First-principles data

clean ($\bar{1}$11) face of HfO$_2$ in the monoclinic phase, F atom (in F4Ta; bonded to Ta, and to Hf of the surface; F-Ta 2.13 Å, F-surface Hf 2.08 Å) of reacted TaF5 (split into F4Ta (on Hf and O) and F (on Hf)), at a coverage of 0.76/nm²; r2SCAN on r2SCAN+rVV10 geometries (remark: other products may be lower); initial-state Bader charge of F (no core hole): -0.71 e; QTAIM charge of F in the presence of the core hole, including the hole's charge: 0.01 e; adsorbate Bader electron gain in the core-hole state (overstates charge transfer): 0.25